Simulation summary

MgSeO4 (space group I-4), -0.75% biaxial strain in the (001) plane
functional: DFT-r2SCAN
mean atomic volume: 18.4 Å3/atom

SnSiGe₅C (space group Pm, no. 6)
functional: DFT-HSE06
mean atomic volume: 20.6 Å3/atom

GaPt₂Sc (space group I4/mmm, no. 139)
functional: DFT-PBEsol
mean atomic volume: 15.5 Å3/atom

TaZr3CN3 (space group P4mm)
functional: vdW-DF3-opt2
mean atomic volume: 11.8 Å3/atom

Ti₃ZrC₄ (space group Pm3̄m, no. 221)
functional: DFT-r2SCAN
mean atomic volume: 10.9 Å3/atom

Cd₂YPO₆ (space group R3̄, no. 148)
functional: DFT (LDA)
mean atomic volume: 10.9 Å3/atom

Sc3RuAg2 (space group P4/mmm)
functional: vdW-DF2
mean atomic volume: 20.2 Å3/atom

Cd₂Hg₂Se₃Te (space group Pm, no. 6), (100) plane strained biaxially by +0.75%
functional: PET-OMAD-S+D3(BJ) (machine-learned potential)
mean atomic volume: 29.1 Å3/atom